Relaxed structures from a DFT study of a P vacancy near the interface of pseudomorphic In0.5Ga0.5P on GaAs(001)

They can include metastable forms and reference structures, such as a clean host or a free molecule. Learned potentials proposed many of the starting structures, and made any amorphous part.

A periodic cell (As96Ga152In40P95, charge -1), relaxed in HSE06:
383
Lattice="11.3359 11.3359 0 -11.3359 11.3359 0 0 0 33.8213" pbc="T T T"
Ga -2.833 2.832 0.613
Ga -5.666 5.666 0.642
Ga 0.001 5.666 0.645
Ga -8.5 8.5 0.608
Ga -2.832 8.5 0.611
Ga 2.835 8.501 0.612
Ga -11.335 11.334 0.642
Ga -5.667 11.334 0.641
Ga 0.001 11.334 0.641
Ga 5.668 11.334 0.643
Ga -8.501 14.168 0.611
Ga -2.832 14.168 0.607
Ga 2.835 14.167 0.608
Ga -5.667 17.002 0.641
Ga 0.001 17.001 0.638
Ga -2.834 19.836 0.609
As 1.405 1.439 2.047
As -1.408 4.231 2.05
As -4.263 7.107 2.047
As 7.073 7.107 2.047
As -7.075 9.899 2.046
As -1.407 9.899 2.047
As -4.263 12.775 2.045
As 1.405 12.775 2.047
As 7.071 12.775 2.049
As -7.075 15.567 2.047
As -1.407 15.567 2.045
As 4.26 15.566 2.046
As 1.404 18.442 2.043
As -1.408 21.234 2.046
As 1.405 7.108 2.05
As 4.26 9.9 2.05
Ga -2.836 5.671 3.448
Ga 2.833 5.67 3.447
Ga -8.503 11.338 3.445
Ga -2.836 11.339 3.445
Ga 2.831 11.34 3.45
Ga 8.501 11.338 3.446
Ga -2.835 17.006 3.445
Ga 2.832 17.007 3.443
Ga -0.001 2.836 3.488
Ga -5.67 8.505 3.486
Ga -0.002 8.506 3.491
Ga 5.667 8.504 3.488
Ga -5.668 14.172 3.486
Ga -0.002 14.173 3.486
Ga 5.665 14.173 3.489
Ga -0.001 19.84 3.485
As -4.251 4.265 4.889
As 1.418 4.264 4.887
As -1.427 7.084 4.889
As 4.243 7.082 4.889
As -9.918 9.932 4.885
As -4.251 9.933 4.885
As 1.416 9.935 4.892
As 7.087 9.932 4.888
As -7.094 12.75 4.885
As -1.427 12.751 4.886
As 4.241 12.753 4.891
As 9.91 12.75 4.887
As -4.249 15.6 4.886
As 1.418 15.602 4.884
As -1.425 18.418 4.885
As 4.241 18.419 4.885
Ga -0.002 0.007 6.311
Ga -2.837 2.841 6.308
Ga 2.83 2.84 6.308
Ga -5.674 5.678 6.312
Ga -0.004 5.674 6.312
Ga 5.665 5.673 6.313
Ga -8.506 8.509 6.306
Ga -2.842 8.511 6.309
Ga 2.831 8.509 6.31
Ga 8.501 8.508 6.308
Ga -5.673 11.342 6.31
Ga -0.008 11.347 6.315
Ga 5.665 11.343 6.312
Ga -2.838 14.176 6.308
Ga 2.827 14.183 6.31
Ga -0.003 17.012 6.311
As 1.411 1.427 7.729
As -1.423 4.259 7.729
As 4.246 4.257 7.729
As -4.263 7.101 7.732
As 1.41 7.095 7.729
As 7.082 7.094 7.729
As -7.092 9.928 7.728
As -1.43 9.93 7.731
As 4.247 9.927 7.729
As 9.916 9.927 7.729
As -4.26 12.764 7.728
As 1.403 12.775 7.731
As 7.08 12.764 7.729
As -1.422 15.596 7.727
As 4.243 15.601 7.731
As 1.411 18.434 7.728
Ga -2.843 5.681 9.149
Ga -0.011 8.513 9.148
Ga 2.825 11.354 9.142
Ga 5.663 14.185 9.148
Ga -0.005 2.844 9.154
Ga 2.827 5.676 9.153
Ga -5.68 8.517 9.159
Ga 5.667 8.511 9.153
Ga -8.508 11.347 9.155
Ga -2.849 11.347 9.159
Ga 8.501 11.348 9.154
Ga -5.677 14.177 9.154
Ga -0.013 14.19 9.164
Ga -2.836 17.013 9.153
Ga 2.827 17.023 9.159
Ga -0.002 19.852 9.154
As -1.42 1.431 10.573
As -4.261 4.265 10.569
As 1.409 4.259 10.573
As -7.102 7.113 10.583
As -1.429 7.1 10.568
As 4.248 7.096 10.567
As -9.927 9.934 10.576
As -4.274 9.939 10.583
As 1.404 9.94 10.555
As 7.084 9.928 10.57
As -7.095 12.767 10.575
As -1.437 12.771 10.578
As 4.242 12.771 10.561
As -4.257 15.595 10.567
As 1.406 15.612 10.581
As -1.419 18.436 10.57
Ga 0 0.02 12.004
Ga 2.822 2.843 12.007
Ga -2.84 2.851 11.995
Ga -5.679 5.686 11.988
Ga -0.012 5.681 11.99
Ga 5.665 5.673 11.991
Ga -8.515 8.532 12.022
Ga -2.849 8.517 11.991
Ga 2.825 8.526 11.971
Ga 8.506 8.515 12
Ga -5.694 11.355 12.018
Ga -0.013 11.351 11.985
Ga 5.662 11.354 11.979
Ga -2.862 14.179 12.012
Ga 2.827 14.186 11.99
Ga -0.001 17.041 12.013
As 1.414 1.425 13.43
As -1.428 4.27 13.412
As 4.24 4.271 13.409
As -4.264 7.098 13.409
As 1.413 7.111 13.381
As 7.087 7.088 13.403
As -1.438 9.946 13.405
As 4.241 9.941 13.39
As 9.914 9.943 13.418
As -4.291 12.773 13.447
As 1.418 12.753 13.402
As 7.081 12.757 13.399
As -1.425 15.605 13.404
As 4.235 15.612 13.407
As -7.13 9.972 13.457
As 1.402 18.468 13.454
Ga -0.005 2.856 14.836
Ga -2.846 5.684 14.843
Ga 2.823 5.7 14.82
Ga -5.689 8.526 14.809
Ga -0.009 8.518 14.795
Ga 5.663 8.521 14.796
Ga 2.832 11.342 14.843
Ga -2.856 11.351 14.849
Ga -0.004 14.177 14.801
Ga 5.662 14.182 14.799
Ga -2.834 17.013 14.843
Ga 2.824 17.025 14.85
Ga -8.537 11.383 14.945
Ga 8.504 11.358 14.85
Ga -5.744 14.175 14.881
Ga 0.005 19.927 14.894
As 1.434 4.271 16.209
As -1.416 7.126 16.227
As 4.266 7.12 16.223
As 1.409 9.898 16.235
As 7.074 9.904 16.229
As -1.408 12.779 16.237
As 4.265 12.775 16.236
As -4.265 15.582 16.239
As 1.403 15.571 16.239
As 7.066 15.575 16.233
As -1.415 18.454 16.245
As -1.398 1.422 16.25
As -7.09 7.129 16.253
As -4.288 9.92 16.254
As -10.01 10.043 16.401
As -7.204 12.871 16.386
Ga -5.672 5.672 17.634
Ga -0.009 5.658 17.604
Ga 5.697 5.714 17.64
Ga 0.002 11.336 17.634
Ga 5.681 11.34 17.645
Ga -5.692 11.402 17.627
Ga -0.011 17.007 17.638
Ga -2.812 2.844 17.65
Ga -2.84 8.51 17.665
Ga 2.833 8.49 17.676
Ga 8.473 8.489 17.681
Ga -2.834 14.183 17.666
Ga 2.835 14.17 17.667
Ga 2.774 19.853 17.66
Ga -0.069 0.181 17.986
Ga 2.66 2.955 17.959
P -1.343 4.216 18.946
P 4.26 4.43 18.967
P -4.139 6.947 18.956
P 1.484 6.976 18.956
P -7.119 9.975 18.951
P -1.464 9.996 18.964
P 4.196 10.001 18.96
P 9.778 9.954 18.984
P -4.18 12.672 18.966
P 1.477 12.666 18.964
P 7.165 12.66 18.959
P -1.474 15.671 18.972
P 4.2 15.664 18.965
P -4.191 18.347 18.981
P 1.469 18.325 18.973
In 0.495 2.409 19.639
In -5.656 14.202 20.324
In -0.037 19.822 20.339
Ga -2.733 5.568 20.369
Ga 2.838 5.634 20.43
In -5.616 8.441 20.365
In 0.018 8.477 20.352
In 5.663 8.504 20.378
Ga -2.82 11.33 20.395
Ga 2.841 11.329 20.402
Ga 8.528 11.345 20.448
In 0.003 14.165 20.366
In 5.689 14.152 20.352
Ga -2.837 17.003 20.41
Ga 2.838 16.989 20.4
Ga -8.244 11.054 20.67
P -1.383 1.517 21.603
P 1.498 4.049 21.617
P -4.086 4.198 21.776
P -1.508 7.058 21.779
P 4.117 7.105 21.809
P -9.829 9.839 21.847
P -4.102 9.875 21.79
P 1.546 9.888 21.795
P 7.201 9.9 21.815
P -7.181 12.783 21.795
P -1.536 12.765 21.802
P 4.136 12.767 21.796
P -4.125 15.559 21.809
P 1.547 15.557 21.803
P -1.542 18.429 21.817
P 4.145 18.415 21.799
In -0.049 0.063 23.145
Ga -2.733 2.768 23.13
In 0.051 5.537 23.081
Ga 2.785 2.849 23.193
In -5.628 5.628 23.174
In 5.662 5.668 23.192
Ga -2.802 8.458 23.21
Ga 2.832 8.489 23.235
Ga 8.495 8.503 23.233
In -5.631 11.309 23.201
In 0.009 11.322 23.19
In 5.667 11.328 23.206
Ga -2.827 14.165 23.229
Ga 2.845 14.157 23.227
In 0.001 16.989 23.197
Ga 2.854 19.784 23.258
P -1.509 4.225 24.589
P 4.132 4.235 24.608
P 1.518 7.015 24.575
P -4.121 7.056 24.618
P -7.185 9.909 24.626
P -1.519 9.9 24.619
P 4.133 9.916 24.638
P 9.823 9.927 24.61
P -9.801 12.727 24.613
P -4.127 12.738 24.635
P 1.536 12.736 24.63
P 7.244 12.74 24.588
P -1.525 15.58 24.639
P 4.16 15.577 24.623
P -4.137 18.405 24.635
P 1.535 18.384 24.648
In 0.008 2.82 26.026
Ga -2.806 5.635 26.015
Ga 2.833 5.652 26.023
In -5.649 8.479 26.035
In 0.014 8.453 26.009
In 5.668 8.494 26.045
Ga -8.501 11.328 26.035
Ga -2.821 11.311 26.04
Ga 2.837 11.324 26.049
Ga 8.51 11.326 26.028
In 5.706 14.145 26.016
In -5.675 14.162 26.034
In 0.008 14.156 26.045
Ga -2.833 16.997 26.046
Ga 2.855 16.978 26.049
In 0.005 19.84 26.033
P -4.121 4.242 27.45
P -1.522 7.058 27.45
P 1.526 9.895 27.445
P 1.535 4.242 27.455
P 4.135 7.064 27.453
P -9.798 9.914 27.46
P -4.131 9.908 27.46
P 7.205 9.918 27.457
P -7.194 12.735 27.459
P -1.525 12.732 27.46
P 4.156 12.742 27.45
P 9.815 12.737 27.455
P -4.14 15.579 27.458
P 1.539 15.577 27.465
P -1.522 18.412 27.457
P 4.152 18.403 27.461
Ga -2.823 2.822 28.855
In -5.651 5.651 28.887
In 0.007 5.654 28.889
Ga -8.493 8.492 28.858
Ga -2.823 8.483 28.853
Ga 2.836 8.489 28.854
In -5.662 11.325 28.89
In 0.006 11.313 28.886
In 5.675 11.327 28.891
Ga -8.499 14.161 28.858
Ga -2.832 14.158 28.856
Ga 2.849 14.156 28.857
In -5.669 16.995 28.89
In 0.007 16.998 28.89
Ga -2.83 19.832 28.857
In 0.005 22.664 28.891
P -1.537 4.224 30.295
P 4.127 4.224 30.296
P -4.119 7.093 30.293
P 1.544 7.094 30.294
P -7.205 9.893 30.295
P -1.54 9.887 30.294
P 4.128 9.892 30.289
P 9.798 9.894 30.295
P -9.79 12.764 30.295
P -4.123 12.763 30.294
P 1.548 12.757 30.285
P 7.215 12.765 30.294
P -1.539 15.561 30.289
P 4.134 15.561 30.293
P -4.125 18.433 30.291
P 1.548 18.433 30.294
In 0.004 2.828 31.727
Ga -2.828 5.66 31.694
Ga 2.836 5.662 31.695
In -5.661 8.494 31.723
In 0.004 8.494 31.726
In 5.67 8.496 31.723
Ga -8.498 11.331 31.693
Ga -2.83 11.328 31.692
Ga 2.838 11.328 31.691
Ga 8.505 11.331 31.694
In -5.665 14.164 31.724
In 0.006 14.161 31.716
In 5.674 14.163 31.726
Ga -2.832 16.998 31.689
Ga 2.84 16.997 31.691
In 0.004 19.833 31.724
P -4.192 4.331 33.135
P 1.474 4.332 33.136
P -1.472 6.997 33.136
P 4.195 6.999 33.134
P -9.861 10 33.134
P -4.193 9.998 33.133
P 1.475 9.998 33.134
P 7.141 9.999 33.133
P -7.14 12.666 33.134
P -1.471 12.666 33.13
P 4.195 12.665 33.133
P 9.863 12.667 33.136
P -4.193 15.668 33.132
P 1.475 15.665 33.129
P -1.473 18.334 33.131
P 4.197 18.334 33.133

A periodic cell (As96Ga152In40P95, charge -2, net moment 1 μB), relaxed in HSE06:
383
Lattice="11.3359 11.3359 0 -11.3359 11.3359 0 0 0 33.8213" pbc="T T T"
Ga -2.831 2.831 0.61
Ga -5.665 5.665 0.639
Ga 0.002 5.665 0.643
Ga -8.499 8.499 0.604
Ga -2.832 8.498 0.608
Ga 2.836 8.499 0.61
Ga -11.334 11.333 0.639
Ga -5.666 11.333 0.637
Ga 0.002 11.333 0.639
Ga 5.67 11.333 0.641
Ga -8.5 14.167 0.608
Ga -2.831 14.166 0.604
Ga 2.836 14.167 0.606
Ga -5.666 17.001 0.639
Ga 0.002 17 0.635
Ga -2.832 19.835 0.606
As 1.405 1.438 2.046
As -1.407 4.23 2.049
As -4.263 7.106 2.046
As 1.405 7.107 2.049
As 7.073 7.106 2.045
As -7.075 9.899 2.044
As -1.407 9.899 2.046
As 4.26 9.899 2.049
As -4.263 12.775 2.043
As 1.405 12.775 2.046
As 7.073 12.775 2.048
As -7.075 15.567 2.046
As -1.407 15.566 2.043
As 4.261 15.566 2.045
As 1.405 18.442 2.041
As -1.407 21.234 2.045
Ga -2.836 5.671 3.447
Ga 2.834 5.67 3.447
Ga -8.503 11.338 3.444
Ga -2.836 11.339 3.443
Ga 2.832 11.34 3.448
Ga 8.501 11.338 3.446
Ga -2.834 17.006 3.443
Ga 2.833 17.008 3.442
Ga 0 2.836 3.487
Ga -5.67 8.505 3.484
Ga -0.002 8.506 3.489
Ga 5.668 8.504 3.487
Ga -5.668 14.172 3.485
Ga -0.002 14.173 3.484
Ga 5.666 14.173 3.487
Ga 0 19.84 3.484
As -4.252 4.266 4.888
As 1.418 4.264 4.887
As -1.428 7.084 4.888
As 4.243 7.083 4.888
As -9.918 9.932 4.884
As -4.252 9.934 4.884
As 1.416 9.935 4.89
As 7.087 9.932 4.887
As -7.094 12.751 4.885
As -1.428 12.752 4.884
As 4.24 12.754 4.889
As 9.91 12.751 4.887
As -4.249 15.6 4.885
As 1.417 15.604 4.882
As -1.425 18.419 4.884
As 4.241 18.42 4.883
Ga -0.003 0.007 6.311
Ga -2.838 2.842 6.308
Ga 2.83 2.84 6.309
Ga -5.674 5.679 6.311
Ga -0.005 5.676 6.312
Ga 5.665 5.674 6.313
Ga -8.506 8.511 6.307
Ga -2.842 8.512 6.309
Ga 2.83 8.51 6.31
Ga 8.5 8.509 6.308
Ga -5.673 11.343 6.311
Ga -0.009 11.348 6.314
Ga 5.664 11.344 6.312
Ga -2.838 14.177 6.309
Ga 2.827 14.184 6.308
Ga -0.003 17.013 6.311
As 1.41 1.429 7.729
As -1.424 4.261 7.729
As 4.245 4.259 7.729
As -4.265 7.103 7.73
As 1.409 7.097 7.729
As 7.081 7.096 7.728
As -7.093 9.929 7.729
As -1.431 9.932 7.729
As 4.245 9.93 7.729
As 9.915 9.928 7.729
As -4.26 12.765 7.728
As 1.401 12.777 7.727
As 7.078 12.766 7.729
As -1.422 15.597 7.727
As 4.241 15.603 7.73
As 1.41 18.435 7.728
Ga -0.012 8.516 9.149
Ga 2.821 11.358 9.142
Ga 5.66 14.188 9.15
Ga -0.007 2.847 9.155
Ga -2.845 5.684 9.151
Ga 2.826 5.678 9.155
Ga -5.681 8.519 9.161
Ga 5.665 8.514 9.153
Ga -8.509 11.349 9.157
Ga -2.85 11.349 9.161
Ga 8.498 11.35 9.155
Ga -5.677 14.179 9.156
Ga -0.012 14.191 9.166
Ga -2.837 17.015 9.155
Ga 2.827 17.024 9.161
Ga -0.003 19.853 9.156
As -1.424 1.434 10.573
As -4.264 4.269 10.568
As 1.407 4.263 10.572
As -7.102 7.114 10.584
As -1.432 7.104 10.567
As 4.246 7.1 10.566
As -9.928 9.935 10.576
As -4.275 9.94 10.584
As 1.401 9.945 10.554
As 7.08 9.931 10.569
As -7.096 12.769 10.575
As -1.437 12.772 10.578
As 4.236 12.776 10.559
As -4.258 15.597 10.567
As 1.406 15.614 10.582
As -1.42 18.437 10.57
Ga -0.004 0.022 12.005
Ga 2.821 2.847 12.008
Ga -2.843 2.856 11.996
Ga -5.681 5.689 11.995
Ga -0.016 5.685 11.992
Ga 5.663 5.677 11.992
Ga -8.515 8.535 12.026
Ga -2.851 8.519 11.998
Ga 2.821 8.532 11.973
Ga 8.504 8.518 12.001
Ga -5.695 11.355 12.021
Ga -0.016 11.352 11.993
Ga 5.655 11.358 11.978
Ga -2.861 14.181 12.014
Ga 2.826 14.191 11.998
Ga -0.002 17.043 12.016
As 1.411 1.429 13.425
As -1.432 4.276 13.411
As 4.239 4.276 13.408
As -4.266 7.101 13.414
As 1.408 7.12 13.378
As 7.086 7.091 13.404
As -1.442 9.947 13.412
As 4.238 9.945 13.392
As 9.909 9.946 13.416
As -4.289 12.774 13.444
As 1.415 12.757 13.407
As 7.069 12.765 13.393
As -1.426 15.608 13.406
As 4.233 15.618 13.415
As -7.13 9.973 13.458
As 1.4 18.469 13.454
Ga -0.007 2.86 14.836
Ga 2.817 5.709 14.817
Ga -5.69 8.528 14.821
Ga -0.016 8.514 14.807
Ga 5.661 8.524 14.801
Ga 2.83 11.345 14.849
Ga 8.492 11.365 14.842
Ga -0.007 14.181 14.812
Ga 5.665 14.19 14.812
Ga -2.834 17.017 14.848
Ga -2.849 5.686 14.853
Ga -8.54 11.389 14.942
Ga -2.863 11.351 14.861
Ga -5.74 14.178 14.877
Ga 2.824 17.036 14.862
Ga 0.003 19.929 14.893
As -1.421 1.435 16.232
As 1.428 4.285 16.2
As -1.417 7.119 16.242
As 4.265 7.121 16.223
As 1.407 9.899 16.239
As 7.074 9.907 16.23
As -1.413 12.782 16.243
As 4.264 12.778 16.24
As -4.264 15.583 16.24
As 1.401 15.578 16.244
As 7.071 15.578 16.248
As -1.414 18.458 16.246
As -7.097 7.141 16.264
As -4.297 9.926 16.265
As -10.007 10.039 16.39
As -7.192 12.869 16.37
Ga -0.024 5.634 17.631
Ga -5.669 5.686 17.642
Ga 5.697 5.713 17.644
Ga -0.003 11.335 17.641
Ga 5.684 11.344 17.65
Ga -2.791 2.861 17.678
Ga -2.852 8.506 17.673
Ga 2.83 8.487 17.68
Ga 8.478 8.495 17.688
Ga -8.536 8.559 17.69
Ga -5.729 11.377 17.655
Ga -2.846 14.179 17.68
Ga 2.836 14.176 17.674
Ga -0.006 17.02 17.65
Ga -0.092 0.168 17.935
Ga 2.682 2.963 17.916
P -1.303 4.175 18.996
P 4.266 4.424 18.965
P -4.159 6.967 18.976
P 1.482 6.972 18.957
P -7.185 10.044 19.005
P -1.47 9.996 18.966
P 4.197 10.001 18.96
P 9.787 9.953 18.991
P -4.2 12.674 18.971
P 1.475 12.668 18.966
P 7.169 12.662 18.961
P -1.476 15.674 18.971
P 4.199 15.67 18.967
P -4.188 18.348 18.98
P 1.469 18.346 18.976
In 0.661 2.247 19.624
Ga -2.729 5.562 20.345
In -5.669 8.497 20.348
Ga 2.835 5.621 20.426
In 0.014 8.473 20.352
In 5.665 8.502 20.38
Ga -2.834 11.332 20.395
Ga 2.84 11.328 20.402
In -5.682 14.187 20.36
In 0 14.169 20.37
In 5.692 14.156 20.352
Ga -2.836 17.004 20.416
Ga 2.836 17.004 20.399
In -0.015 19.848 20.378
Ga -8.596 11.382 20.451
Ga 8.537 11.351 20.452
P -1.365 1.507 21.602
P 1.511 4.023 21.603
P -4.08 4.198 21.774
P -1.509 7.05 21.774
P 4.119 7.098 21.805
P -9.797 9.855 21.844
P -4.107 9.873 21.79
P 1.546 9.886 21.793
P 7.205 9.897 21.814
P -7.179 12.762 21.811
P -1.539 12.765 21.801
P 4.137 12.767 21.794
P -4.122 15.559 21.809
P 1.547 15.562 21.802
P -1.542 18.431 21.817
P 4.144 18.422 21.799
Ga -2.723 2.756 23.114
In 0.056 5.515 23.055
In 11.3 11.364 23.131
Ga 2.827 2.842 23.175
In -5.628 5.633 23.159
In 5.665 5.663 23.193
Ga -2.804 8.455 23.197
Ga 2.832 8.48 23.23
Ga 8.499 8.501 23.237
In -5.646 11.314 23.183
In 0.006 11.321 23.185
In 5.67 11.325 23.202
Ga -2.831 14.162 23.233
Ga 2.845 14.16 23.223
In 0.003 16.995 23.199
Ga 2.84 19.801 23.241
P -1.505 4.218 24.582
P 4.138 4.239 24.618
P 1.516 7.002 24.565
P -4.12 7.054 24.614
P -7.183 9.905 24.625
P -1.519 9.896 24.615
P 4.132 9.912 24.634
P 9.821 9.924 24.62
P -9.795 12.726 24.597
P -4.122 12.726 24.635
P 1.536 12.734 24.627
P 7.246 12.737 24.586
P -1.523 15.58 24.639
P 4.163 15.578 24.619
P -4.136 18.403 24.637
P 1.542 18.38 24.651
In 0.018 2.81 26.009
Ga -2.803 5.631 26.002
Ga 2.836 5.651 26.02
In 0.016 8.445 25.995
In -5.651 8.479 26.026
In 5.669 8.492 26.042
Ga -8.501 11.328 26.018
Ga -2.817 11.311 26.037
Ga 2.837 11.322 26.043
Ga 8.51 11.323 26.026
In 5.707 14.144 26.007
In -5.667 14.155 26.026
In 0.009 14.154 26.042
Ga -2.831 16.994 26.046
Ga 2.853 16.975 26.046
In 0.008 19.834 26.028
P -4.118 4.239 27.445
P -1.52 7.054 27.444
P 1.526 9.889 27.441
P 4.158 12.739 27.447
P 1.535 4.238 27.451
P 4.135 7.065 27.455
P -9.795 9.913 27.456
P -4.128 9.903 27.457
P 7.204 9.915 27.459
P -7.193 12.733 27.455
P -1.519 12.729 27.463
P 9.818 12.736 27.451
P -4.137 15.575 27.459
P 1.542 15.571 27.468
P -1.52 18.41 27.46
P 4.155 18.4 27.46
Ga -2.82 2.82 28.848
Ga -2.82 8.479 28.846
Ga -8.497 14.159 28.849
In -5.649 5.648 28.88
In 0.009 5.65 28.881
Ga -8.492 8.491 28.85
Ga 2.836 8.488 28.852
In -5.661 11.322 28.881
In 0.01 11.308 28.882
In 5.675 11.326 28.888
Ga -2.829 14.156 28.854
Ga 2.851 14.151 28.855
In -5.667 16.992 28.884
In 0.009 16.994 28.886
Ga -2.829 19.83 28.855
In 0.007 22.661 28.882
P -1.536 4.222 30.293
P 4.128 4.223 30.293
P -4.116 7.089 30.291
P 1.544 7.091 30.292
P -7.203 9.891 30.292
P -1.538 9.884 30.292
P 4.128 9.891 30.29
P 9.799 9.894 30.293
P -9.789 12.762 30.292
P -4.122 12.759 30.292
P 1.551 12.752 30.287
P 7.217 12.764 30.292
P -1.537 15.559 30.291
P 4.137 15.558 30.291
P -4.124 18.43 30.29
P 1.55 18.431 30.292
In 0.006 2.826 31.721
Ga -2.827 5.658 31.691
Ga 2.837 5.66 31.69
In -5.66 8.492 31.716
In 0.006 8.491 31.722
In 5.671 8.494 31.719
Ga -8.497 11.329 31.688
Ga -2.829 11.325 31.687
Ga 2.839 11.325 31.692
Ga 8.507 11.33 31.69
In -5.664 14.162 31.719
In 0.008 14.158 31.713
In 5.676 14.161 31.722
Ga -2.831 16.996 31.687
Ga 2.842 16.995 31.686
In 0.006 19.831 31.719
P -4.191 4.329 33.135
P 1.475 4.33 33.134
P -1.471 6.996 33.135
P 4.196 6.998 33.133
P -9.86 9.998 33.131
P -4.192 9.996 33.132
P 1.475 9.996 33.134
P 7.142 9.998 33.132
P -7.14 12.665 33.132
P -1.47 12.664 33.129
P 4.197 12.664 33.133
P 9.865 12.666 33.134
P -4.193 15.666 33.131
P 1.477 15.663 33.127
P -1.472 18.333 33.13
P 4.199 18.333 33.131
